First-principles data

free-standing (-111) slab of monoclinic (P21/c) HfO2 with 6 cation layers, bare, defects per 44 Å²: 2 Sm on Hf and 1 V_O, dopant position: cation layer 2 (surface = 1); LDA on r2SCAN+rVV10 geometries (remark: the same calculation in r2SCAN+rVV10 missed its lab check); segregation energy from the film's middle (negative if favorable): -0.434 eV per Sm